Simulation summary

Q: What does r2SCAN give for ZrTaSn in P4/nmm?
A: The Zr 4d contribution to N(E_F) in states per eV per Zr atom is 0.64, the Ta 5d contribution to N(E_F) in states per eV per Ta atom is 0.60, the Sn 5s contribution to N(E_F) in states per eV per Sn atom is 0.004 and the Sn 5p contribution to N(E_F) in states per eV per Sn atom is 0.062.

Task: estimate the r2SCAN result for hexagonal Ni3Pr7 in P63mc, no. 186.
Answer: Pr 5d contribution to N(E_F) in states per eV per Pr atom 1.12 and Ni 3d contribution to N(E_F) in states per eV per Ni atom 0.31

Q: What does r2SCAN give for tetragonal AlNi9Zn2 in P4/mmm, no. 123?
A: The Ni 3d contribution to N(E_F) in states per eV per Ni atom is 0.67, the Zn 3d contribution to N(E_F) in states per eV per Zn atom is 0.027 and the Al 3p contribution to N(E_F) in states per eV per Al atom is 0.14.

Task: estimate the r²SCAN+rVV10 result for K6TaAs4 in P63mc.
Answer: Ta 5d contribution to N(E_F) in states per eV per Ta atom 0.034, As 4s contribution to N(E_F) in states per eV per As atom 0.002 and As 4p contribution to N(E_F) in states per eV per As atom 2.21

Q: What does r2SCAN give for WMoB in Fmmm?
A: The W 5d contribution to N(E_F) in states per eV per W atom is 0.75, the Mo 4d contribution to N(E_F) in states per eV per Mo atom is 0.88 and the B 2p contribution to N(E_F) in states per eV per B atom is 0.099.

Q: What does r²SCAN+rVV10 give for Ba7Al4Bi9 in Pmmn?
A: The Ba 5d contribution to N(E_F) in states per eV per Ba atom is 0.006, the Al 3p contribution to N(E_F) in states per eV per Al atom is 0.021, the Bi 6s contribution to N(E_F) in states per eV per Bi atom is 0.004 and the Bi 6p contribution to N(E_F) in states per eV per Bi atom is 0.042.

Q: What does r2SCAN give for orthorhombic C2GeTi4 in Cmcm, no. 63?
A: The Ti 3d contribution to N(E_F) in states per eV per Ti atom is 0.68, the Ge 4s contribution to N(E_F) in states per eV per Ge atom is 0.006, the Ge 4p contribution to N(E_F) in states per eV per Ge atom is 0.14 and the C 2p contribution to N(E_F) in states per eV per C atom is 0.068.

Task: estimate the r2SCAN result for tetragonal Cu2HoSi2 in I4/mmm, no. 139.
Answer: Ho 5d contribution to N(E_F) in states per eV per Ho atom 0.37, Cu 3d contribution to N(E_F) in states per eV per Cu atom 0.080 and Si 3p contribution to N(E_F) in states per eV per Si atom 0.22

Task: estimate the r²SCAN+rVV10 result for hexagonal Bi2Ca3PdSn3 in P-62m, no. 189.
Answer: Ca 3d contribution to N(E_F) in states per eV per Ca atom 0.25, Pd 4d contribution to N(E_F) in states per eV per Pd atom 0.28, Sn 5s contribution to N(E_F) in states per eV per Sn atom 0.099, Sn 5p contribution to N(E_F) in states per eV per Sn atom 0.48, Bi 6s contribution to N(E_F) in states per eV per Bi atom 0.042 and Bi 6p contribution to N(E_F) in states per eV per Bi atom 0.32

Task: estimate the r²SCAN+rVV10 result for Rb2TlPuSe4 in P2/m.
Answer: Tl 6s contribution to N(E_F) in states per eV per Tl atom 0.39, Tl 6p contribution to N(E_F) in states per eV per Tl atom 0.017, Pu 6d contribution to N(E_F) in states per eV per Pu atom 0.14, Pu 5f contribution to N(E_F) in states per eV per Pu atom 1.03 and Se 4p contribution to N(E_F) in states per eV per Se atom 0.17

Task: estimate the r2SCAN result for tetragonal Al2Cu2PdRhTi2 in P-4m2, no. 115.
Answer: Ti 3d contribution to N(E_F) in states per eV per Ti atom 1.45, Rh 4d contribution to N(E_F) in states per eV per Rh atom 0.44, Pd 4d contribution to N(E_F) in states per eV per Pd atom 0.18, Cu 3d contribution to N(E_F) in states per eV per Cu atom 0.26 and Al 3p contribution to N(E_F) in states per eV per Al atom 0.36

Q: What does r2SCAN give for orthorhombic In3Y2Zn in Pmm2, no. 25?
A: The Y 4d contribution to N(E_F) in states per eV per Y atom is 0.87, the Zn 3d contribution to N(E_F) in states per eV per Zn atom is 0.011, the In 5s contribution to N(E_F) in states per eV per In atom is 0.014 and the In 5p contribution to N(E_F) in states per eV per In atom is 0.21.

Task: estimate the r2SCAN result for monoclinic GaNi2P in P21/c, no. 14.
Answer: Ni 3d contribution to N(E_F) in states per eV per Ni atom 0.35, Ga 4s contribution to N(E_F) in states per eV per Ga atom 0.062, Ga 4p contribution to N(E_F) in states per eV per Ga atom 0.15 and P 3p contribution to N(E_F) in states per eV per P atom 0.25

Task: estimate the r2SCAN result for Zr3Zn in Pmma.
Answer: Zr 4d contribution to N(E_F) in states per eV per Zr atom 0.78 and Zn 3d contribution to N(E_F) in states per eV per Zn atom 0.010

Task: estimate the r2SCAN result for TmRh4Ge2 in Pnma.
Answer: Tm 5d contribution to N(E_F) in states per eV per Tm atom 0.20, Rh 4d contribution to N(E_F) in states per eV per Rh atom 0.47, Ge 4s contribution to N(E_F) in states per eV per Ge atom 0.019 and Ge 4p contribution to N(E_F) in states per eV per Ge atom 0.15

Q: What does r2SCAN give for orthorhombic CaGaIr2La in Imm2, no. 44?
A: The Ca 3d contribution to N(E_F) in states per eV per Ca atom is 0.17, the La 5d contribution to N(E_F) in states per eV per La atom is 0.65, the La 4f contribution to N(E_F) in states per eV per La atom is 0.085, the Ir 5d contribution to N(E_F) in states per eV per Ir atom is 0.44, the Ga 4s contribution to N(E_F) in states per eV per Ga atom is 0.051 and the Ga 4p contribution to N(E_F) in states per eV per Ga atom is 0.54.

Task: estimate the r2SCAN result for orthorhombic Ca3Mg8Zn3 in Immm, no. 71.
Answer: Ca 3d contribution to N(E_F) in states per eV per Ca atom 0.82 and Zn 3d contribution to N(E_F) in states per eV per Zn atom 0.006

Task: estimate the r2SCAN result for tetragonal Ce2Re3Si5 in P4/mnc, no. 128.
Answer: Ce 5d contribution to N(E_F) in states per eV per Ce atom 0.34, Ce 4f contribution to N(E_F) in states per eV per Ce atom 1.81, Re 5d contribution to N(E_F) in states per eV per Re atom 0.64 and Si 3p contribution to N(E_F) in states per eV per Si atom 0.12

Task: estimate the r2SCAN result for tetragonal CrNiTi2 in P4/mmm, no. 123.
Answer: Ti 3d contribution to N(E_F) in states per eV per Ti atom 0.74, Cr 3d contribution to N(E_F) in states per eV per Cr atom 0.86 and Ni 3d contribution to N(E_F) in states per eV per Ni atom 0.49

Task: estimate the r2SCAN result for tetragonal FeNb6Rh in I4/mmm, no. 139.
Answer: Nb 4d contribution to N(E_F) in states per eV per Nb atom 0.75, Fe 3d contribution to N(E_F) in states per eV per Fe atom 0.76 and Rh 4d contribution to N(E_F) in states per eV per Rh atom 0.52

Q: What does r2SCAN give for orthorhombic AlIr2PdZn2Zr3 in Amm2, no. 38?
A: The Zr 4d contribution to N(E_F) in states per eV per Zr atom is 0.93, the Ir 5d contribution to N(E_F) in states per eV per Ir atom is 0.42, the Pd 4d contribution to N(E_F) in states per eV per Pd atom is 0.17, the Zn 3d contribution to N(E_F) in states per eV per Zn atom is 0.011 and the Al 3p contribution to N(E_F) in states per eV per Al atom is 0.62.

Q: What does r²SCAN+rVV10 give for orthorhombic As5La7Te in Cmcm, no. 63?
A: The La 5d contribution to N(E_F) in states per eV per La atom is 0.74, the La 4f contribution to N(E_F) in states per eV per La atom is 0.071, the As 4s contribution to N(E_F) in states per eV per As atom is 0.002, the As 4p contribution to N(E_F) in states per eV per As atom is 0.063, the Te 5s contribution to N(E_F) in states per eV per Te atom is 0.008 and the Te 5p contribution to N(E_F) in states per eV per Te atom is 0.053.

Task: estimate the r²SCAN+rVV10 result for monoclinic Se3TeTl2 in C2/c, no. 15.
Answer: Tl 6s contribution to N(E_F) in states per eV per Tl atom 0.015, Tl 6p contribution to N(E_F) in states per eV per Tl atom 0.006, Te 5s contribution to N(E_F) in states per eV per Te atom 0.005, Te 5p contribution to N(E_F) in states per eV per Te atom 0.026 and Se 4p contribution to N(E_F) in states per eV per Se atom 0.030

Q: What does r2SCAN give for tetragonal As2GaNb5 in I4/mcm, no. 140?
A: The Nb 4d contribution to N(E_F) in states per eV per Nb atom is 0.62, the Ga 4s contribution to N(E_F) in states per eV per Ga atom is 0.015, the Ga 4p contribution to N(E_F) in states per eV per Ga atom is 0.12, the As 4s contribution to N(E_F) in states per eV per As atom is 0.011 and the As 4p contribution to N(E_F) in states per eV per As atom is 0.080.